[r2SCAN+rVV10] platinum(001) on a sodium fluoride (001) substrate: vertical distance across the interface = 2.46 Å
[r2SCAN+rVV10] bismuth(0001) on a vanadium nitride (001) substrate: vertical distance across the interface = 2.82 Å
[r2SCAN+rVV10] rhodium(001) on a strontium oxide (110) substrate: vertical distance across the interface = 2.29 Å
[r2SCAN+rVV10] ruthenium(0001) on a tin dioxide (101) substrate: vertical distance across the interface = 1.78 Å
[r2SCAN+rVV10] silver(001) on a rutile-type silica(110) substrate: vertical distance across the interface = 2.15 Å
[r2SCAN+rVV10] K(110) on HfO2(−111) (baddeleyite structure): vertical distance across the interface = 1.92 Å
[r2SCAN+rVV10] aluminum(111) on an yttrium fluoride (111) substrate: vertical distance across the interface = 1.85 Å
[r2SCAN+rVV10] cadmium(0001) on a hafnium germanate (001) substrate: vertical distance across the interface = 2.81 Å
[r2SCAN+rVV10] gold(111) on a bismuth oxychloride (001) substrate: vertical distance across the interface = 3.10 Å
[r2SCAN+rVV10] TiN(001) on AlF3(11−20) (rhombohedral trifluoride structure): vertical distance across the interface = 2.07 Å
[r2SCAN+rVV10] gold(001) on a strontium hafnate (001) substrate: vertical distance across the interface = 2.24 Å
[r2SCAN+rVV10] rhodium(111) on a calcium oxide (001) substrate: vertical distance across the interface = 2.51 Å
[r2SCAN+rVV10] antimony(0001) on a sodium chloride (110) substrate: vertical distance across the interface = 2.98 Å
[r2SCAN+rVV10] ruthenium(0001) on a corundum-type indium oxide (11−20) substrate: vertical distance across the interface = 1.48 Å
[r2SCAN+rVV10] Cu(001) on TeO2(101) (paratellurite structure): vertical distance across the interface = 1.89 Å
[r2SCAN+rVV10] titanium nitride (001) on a rock salt-type tantalum nitride (110) substrate: vertical distance across the interface = 2.03 Å
[r2SCAN+rVV10] Nb(110) on CaF2(111) (fluorite structure): vertical distance across the interface = 2.36 Å
[r2SCAN+rVV10] ruthenium(0001) on a scandium phosphate (100) substrate: vertical distance across the interface = 2.05 Å
[r2SCAN+rVV10] Ru(0001) on NaTaO3(120) (orthorhombic perovskite structure): vertical distance across the interface = 1.50 Å
[r2SCAN+rVV10] ruthenium aluminide (110) on a corundum-type alumina(0001) substrate: vertical distance across the interface = 2.02 Å
[r2SCAN+rVV10] iron(110) on a lanthanum scandate (100) substrate: vertical distance across the interface = 1.60 Å
[r2SCAN+rVV10] chromium(110) on a BaO-terminated barium zirconate (001) substrate: vertical distance across the interface = 2.54 Å
[r2SCAN+rVV10] palladium(001) on a quartz-type germanium dioxide (0001) substrate: vertical distance across the interface = 2.66 Å
[r2SCAN+rVV10] Ti(0001) on Sr-ended SrHfO3(101) (orthorhombic perovskite structure): vertical distance across the interface = 2.40 Å
[r2SCAN+rVV10] vanadium(110) on a polar orthorhombic hafnia-type hafnium oxide (110) substrate: vertical distance across the interface = 1.24 Å
[r2SCAN+rVV10] Ag(111) on Li2CO3(001) (zabuyelite structure): vertical distance across the interface = 2.78 Å
[r2SCAN+rVV10] palladium(111) on a baddeleyite-type hafnium oxide (111) substrate: vertical distance across the interface = 1.76 Å
[r2SCAN+rVV10] platinum(001) on an anatase-type titanium dioxide (101) substrate: vertical distance across the interface = 1.87 Å
[r2SCAN+rVV10] ruthenium(0001) on a potassium chloride (110) substrate: vertical distance across the interface = 2.70 Å
[r2SCAN+rVV10] In(101) on PbWO4(001) (scheelite structure): vertical distance across the interface = 2.61 Å
[r2SCAN+rVV10] scandium(0001) on a scandium oxide (110) substrate: vertical distance across the interface = 1.09 Å
[r2SCAN+rVV10] Ru(0001) on TiO2(101) (anatase structure): vertical distance across the interface = 1.75 Å